Simulation summary

With DFT (r2SCAN), we obtain for monoclinic Ni6Sc2Si (C2/m) a spectral width of the hyperbolic regime of 0.00 eV and a mean interband ε″ (800–2500 nm) of 49.
With DFT (r2SCAN), we obtain for monoclinic ThAsO4F (C2/m) a formation energy per atom of -2.9 eV/atom.
With DFT (r2SCAN), we obtain for orthorhombic Zn2Rh3Ni (Cmmm) a Ni 3d orbital occupancy per atom of 8.6, an occupied Ni 3d band center relative to the Fermi level of -2.36 eV, a Rh 4d orbital occupancy per atom of 8.6, an occupied Rh 4d band center relative to the Fermi level of -2.26 eV, a Zn 3d orbital occupancy per atom of 10 and an occupied Zn 3d band center relative to the Fermi level of -6.84 eV.
Calculations on monoclinic ZnK2PH (P2_1/m) with DFT (r2SCAN) yield a b-axis hole mass mh,b of 0.69 m₀, a hole mass parallel to the c-axis of 3.6 m₀ and a hole effective mass perpendicular to the bc plane of 42 m₀.